Computed values

* SrPd5Ge2 in Immm: DFT-r2SCAN DOS within ~0.2 eV of E_F 0.403 states/eV per atom
* WSnSeS3, ultrathin sheet: DFT-r2SCAN DOS within ~0.2 eV of E_F 0.276 states/eV per atom
* rock-salt CdTe in No. 225, +1.5% equibiaxial strain in (111): DFT-PBEsol DOS within ~0.2 eV of E_F 0.458 states/eV per atom, average Fermi velocity 5.891 10⁵ m/s, elastic strain energy 2.386 meV per atom, mean biaxial stress (tension positive) 1.056 GPa
* intermetallic PtPd2Al in No. 69, -2% uniaxial deformation along [100]: DFT-r2SCAN DOS within ~0.2 eV of E_F 0.565 states/eV per atom, elastic strain energy 1.025 meV per atom, longitudinal stress in uniaxial tension (+) or compression (−) -0.954 GPa